{"formula": "aqueous cleavage of the Si-O bond of Si-OH at a corner of the cube Si8O12, whose other corners bear H (a cluster model of SiO2) by water (helped by H3PO4)", "case": "3 added explicit waters, c(etchant) = 1 mol/L, associative path instead of the lowest path located", "xc": "ωB97M-V/SMD//B3LYP-D4", "remark": "this method missed its lab check", "Gibbs energy barrier at 25 °C (largest rise from the reactants or any minimum reached first) [kJ/mol]": 86.3}
{"formula": "the aqueous cleavage of the Si-C bond of SiF3-CF3 (a cluster model of a low-k film, as made or after a plasma) by F⁻", "case": "3 further explicit waters, etchant at 1 mol/L, associative path", "xc": "ωB97M-V/SMD//B3LYP-D4", "remark": "this method missed its lab check", "Gibbs energy barrier at 25 °C (largest rise from the reactants or any minimum reached first) [kJ/mol]": 117.2, "log10 of the Eyring rate per bond in s⁻¹ (25 °C, 1 mol/L of etchant)": -7.7}
{"formula": "the aqueous cleavage of the Si-Ge bond of SiH(GeH3)2-GeH3 (a cluster model of SiGe) by HF2⁻ with NH4⁺", "case": "3 further explicit waters, etchant at 1 mol/L, its parts already together, associative path", "xc": "ωB97M-V/C-PCM//B3LYP-D4", "remark": "this method missed its lab check; ωB97M-V's barriers for Ge and SiGe are far above those from measured etch rates", "Gibbs energy barrier at 25 °C (largest rise from the reactants or any minimum reached first) [kJ/mol]": 100.1, "log10 of the Eyring rate per bond in s⁻¹ (25 °C, 1 mol/L of preassociated etchant)": -4.7}
{"formula": "Si–N hydrolysis at SiF₂-NH in cyclic SiF₂NH(SiH₂NH)₂ (silicon nitride cluster model, aq, H₃PO₄-assisted)", "case": "3 additional explicit water molecules, 1 M etchant, associative mechanism", "xc": "ωB97M-V/C-PCM//B3LYP-D4", "remark": "this method missed its lab check; ωB97M-V's Si-N barriers are far below those from measured etch rates", "Gibbs energy barrier at 25 °C (largest rise from the reactants or any minimum reached first) [kJ/mol]": 85.4, "log10 of the Eyring rate per bond in s⁻¹ (25 °C, 1 mol/L of etchant)": -2.2}
{"formula": "the aqueous cleavage of the Zr-O bond of Zr(OSiH3)2(OH)-OSiH3 (a cluster model of a silicate of Zr) by H2O2 (keeping its O-O bond)", "case": "3 further explicit waters, etchant at 1 mol/L, a path on which the metal first binds the new group", "xc": "ωB97M-V/SMD//B3LYP-D4", "remark": "this method missed its lab check; the metal has fewer neighbors than in many solids, so may react far more easily than its film; the metal may hold too few waters; ωB97M-V's barriers on metals are below measured ones; forms with a further bridge, which can be much lower, were left out", "Gibbs energy barrier at 25 °C (largest rise from the reactants or any minimum reached first) [kJ/mol]": 36.7, "log10 of the Eyring rate per bond in s⁻¹ (25 °C, 1 mol/L of etchant)": 6.4}
{"formula": "aqueous cleavage of the Si-Ge bond of SiH2-Ge on an edge of a ten-atom cage cut from silicon and capped with H, as on a (100) face, with Si elsewhere (a cluster model of SiGe) by OH⁻", "case": "with 3 extra water molecules treated explicitly, 1 mol L⁻¹ etchant, direct pathway involving no adduct", "xc": "ωB97M-V/C-PCM//B3LYP-D4", "remark": "this method missed its lab check; ωB97M-V's barriers for Ge and SiGe are far above those from measured etch rates", "Gibbs energy barrier at 25 °C (largest rise from the reactants or any minimum reached first) [kJ/mol]": 49.2, "log10 of the Eyring rate per bond in s⁻¹ (25 °C, 1 mol/L of etchant)": 4.2}
{"formula": "wet-etch step in which H₃PO₄ in water breaks the Ge-O bond of Ge(OH)₂F-OSiH₃ (cluster model of the oxide formed on SiGe)", "case": "3 additional explicit water molecules, 1 M etchant, associative mechanism", "xc": "r2SCAN-D4/SMD//B3LYP-D4", "remark": "this method missed its lab check", "Gibbs energy barrier at 25 °C (largest rise from the reactants or any minimum reached first) [kJ/mol]": 56.6, "log10 of the Eyring rate per bond in s⁻¹ (25 °C, 1 mol/L of etchant)": 2.9}
{"formula": "Si–O bond cleavage in SiF₃-OSiH₃ (a cluster model of SiO₂) by H₃PO₄ in aqueous solution", "case": "1 further explicit water, etchant at 1 mol/L, a second alternative to the lowest path found, associative path", "xc": "ωB97M-V/C-PCM//B3LYP-D4", "remark": "this method missed its lab check", "Gibbs energy barrier at 25 °C (largest rise from the reactants or any minimum reached first) [kJ/mol]": 58.6}